First-principles data

We ran r²SCAN+rVV10, Reuss's bound at 300 K on B3 MgS and found that its Reuss-averaged bulk modulus B<sub>R</sub> at 300 K (r2SCAN+vdW) is 59.6 GPa. In experiments on MgS (Fm-3m), the bulk modulus is 78.9 GPa.

We ran anisotropic Eliashberg theory in r²SCAN on Sc5Pd4Si6 (Immm) and found that its anisotropic Migdal–Eliashberg critical temperature T<sub>c</sub> (r²SCAN, SOC-corrected where applicable) is 0.0 K.

When the (100) surface plane of CaRh<sub>3</sub>C (Pm-3m) is calculated with DFT (r2SCAN), the surface formation energy is 1.76 J/m2.

When Cu2CdSiSe4 (Pmn21) is calculated with DFT (r2SCAN), the LTC in the direction of easiest heat flow at 300 K from the phonon Boltzmann equation at the r2SCAN level is 3.25 W/(m·K).

When PbLa<sub>2</sub>Te<sub>4</sub> (I-42d) is calculated with Boltzmann equation in r²SCAN+rVV10, the mean phonon Γ/ω at 300 K (r2SCAN BTE) is 11.33 %.

We ran DFT (r2SCAN) on Ag<sub>2</sub>MgGeSe<sub>4</sub> (I-4) and found that its volumetric mass density is 5.06 g/cc, its energy relative to competing phases is 10 meV/atom and its crystal binding energy relative to isolated atoms is 3.23 eV atom⁻¹.

We ran hybrid DFT (HSE06) on SrLa<sub>2</sub>O<sub>4</sub> (Fd-3m) and found that its calculated band gap is 5.14 eV.

When Mn<sub>3</sub>Co<sub>3</sub>Ga<sub>2</sub> (P-4m2) is calculated with DFT (r2SCAN), the incompressibility is 144 GPa.

We ran DFT (r2SCAN) on PbTi<sub>2</sub>O<sub>6</sub> (Pbcn) (temperature: 300) and found that its κ<sub>L</sub> along c at 300 K (r2SCAN-BTE) is 4.49 W/(m·K).

When ZrGa<sub>3</sub> (I4/mmm) is calculated with DFT (r2SCAN), the incompressibility is 109 GPa.

We ran r²SCAN, at 300 K with vibrations on FeOsSi2 (P21) and found that its r2SCAN volume at 300 K including vibrational effects is 12.53 Å3/atom.

When CrB-type SrSi is calculated with DFT (r2SCAN), the r2SCAN λ⟨ω²⟩ with spin-orbit correction where applied is 103 meV² and the logarithmic moment ω<sub>log</sub> of the Eliashberg spectral function at the r2SCAN level, after any spin-orbit correction is 19.5 meV.